* RbOsO3 (P-6m2): DFT-r2SCAN atomic volume 16.7 Å³ per atom
* Li2Mn3V2Cl12 (P312): DFT-PBE atomic volume 20.9 Å³ per atom